Simulation summary

Compound, Space group, System, Theory, Remark, Result
monoclinic hafnium oxide, -, S–C defect pair (S_{O}–C_{O}), HSE06, C_O–S_O(+6) may not be converged; a level of C_O–S_O may be missing, net spin moment (charge +6) 0 μB
HgMgTe₂, I4̄2d, Te-site vacancy (V_{Te}), HSE06, -, transition level above valence band (+2/0) 0.92 eV; transition level below conduction band (+2/0) 0.72 eV
MnSnF4, P-1, "(1-11) surface, ending in F over F and F", r2SCAN+U, -, outer atoms move out from slab middle (F) 0.14 Å
CrSe₄Zr, P2/m, -, r2SCAN+rVV10, -, layer thickness between outermost nuclei 3.23 Å; layer spacing in the crystal 5.96 Å; shortest contact between layers 3.50 Å
GaS₃Sb(001) surface, Pnma, "S-terminated, with Sb beneath, from the bulk band edges", HSE06, -, electron affinity 3.93 eV
ε-Al₃₀Mg₂₃(0001) surface, -, "terminated by 3 Al, with Mg beneath and, on the other side, terminated by 6 Mg, with 3 Al beneath", r2SCAN, -, mean surface energy 0.87 J/m²; mean tensile surface stress averaged over directions 0.7 N/m
Cd₂SeTe, I4̄2d, Li at the Cd position (Li_{Cd}), r2SCAN+rVV10 with HSE06 band edges, -, transition level above valence band (0/-1) 0.05 eV; transition level below conduction band (0/-1) 1.42 eV
K2NiF4-type potassium tetrafluoromanganate(II), -, "(001) face, F-terminated, with K beneath", r2SCAN+U, -, moment within spheres of topmost atoms (Mn) 4.21 μB
h-boron nitride, P6₃/mmc, "Ca at the B position (Ca_{B}), growth conditions giving the lowest defect formation energy", r2SCAN+rVV10 with HSE06 band edges, -, formation energy with Fermi level at valence band top (charge +1) 4.06 eV; formation energy with Fermi level at valence band top (charge 0) 5.52 eV; formation energy with Fermi level at valence band top (charge -1) 8.02 eV
Se₃TeZn₄, P4̄3m, Li at the Zn position (Li_{Zn}), r2SCAN+rVV10 with HSE06 band edges, further charges may be stable, transition level above valence band (0/-1) 0.22 eV; transition level below conduction band (0/-1) 1.91 eV
Nb₀.₂₃₈Ta₀.₇₆₂Te₂, C2/m, random alloy, r2SCAN+rVV10, -, volume 26.7 Å³/atom
BLiO₃Sr(101̄) surface, P2₁/c, "LiO-terminated, with O beneath, from the bulk band edges", HSE06, -, electron affinity -0.23 eV
MnSbSn(010) surface, Fmmm, "terminated by half a plane of Sb, with Sn beneath", r2SCAN, -, tensile surface stress averaged over directions 0.6 N/m
TiTaO4, Cmmm, -, r2SCAN, -, magnetisation 0.15 T; spin polarisation at Fermi level 73 %
As₂O₆SnTl₂, P3̄m1, -, HSE06, -, calculated layer band gap 4.32 eV
CRu₃Zr, Pm3̄m, -, r2SCAN, -, calculated band gap 0.00 eV
InGaZnO4, P2/m, "W on In's site next to interstitial H, an ordered alloy", r2SCAN, W_In–H_i(+4) may not be converged; W_In(+3) may not be converged, binding energy (positive if they attract) (W_In(+3) + H_i(+1) → W_In–H_i(+4)) -0.67 eV
AgAsO₄Sr, Cmcm, "O-site vacancy (V_{O}), 8f (0, 0.25, 0.56)", DD-RSH-CAM, further charges may be stable, transition level above valence band (+2/0) 1.19 eV; transition level below conduction band (+2/0) 3.88 eV
CdCsO₉P₃, Pnma, "Cl at the O position (Cl_{O}), 4c position, (x, y, z) = (0.36, 0.25, 0.57), growth chemical potentials minimizing the defect's E_form", r2SCAN with HSE06 band edges, -, formation energy with Fermi level at valence band top (charge +1) -1.79 eV; formation energy with Fermi level at valence band top (charge 0) 2.52 eV; formation energy with Fermi level at valence band top (charge -1) 5.46 eV
In₀.₅Ga₀.₅TaO₄, P2/c, random alloy, HSE06, -, calculated band gap with spin-orbit coupling 5.23 eV; calculated least direct gap 5.54 eV; calculated gap bowing 0.17 eV
Fr₂O₁₂W₃Zr, C2, Zr-site vacancy (V_{Zr}), r2SCAN with HSE06 band edges, -, unpaired electrons (charge -4) 0.00
Ge₃Y, Cmcm, "Ge and Y on each other's sites, charge: 0", r2SCAN, "ends as another defect, in which an exchanged atom lies far from the site that it was given", energy to exchange two nearby atoms 2.79 eV
Br₄CeLa(101̄) surface, P2/m, "terminated by half a plane of Br, with half a plane of Ce, half a plane of Br and LaBr₂ beneath", r2SCAN+rVV10, -, work function 3.84 eV
WO₃ (tungsten trioxide), Pbcn, "F at the O position (F_{O}), 8d: 0.22, 0.49, 0.01", HSE06, further charges may be stable, transition level above valence band (+1/0) 2.88 eV; transition level below conduction band (+1/0) 0.00 eV